DFT results

Q: What does r²SCAN give for scandium lithium indium silicide (Sc3LiIn3Si2) (P-62m) (on the lattice of Sc3CuIn3Si2)?
A: The mean nearest-neighbour (NN) spacing is 2.758 Å and the average distance from the Li site to its 9 nearest neighbors is 2.756 Å.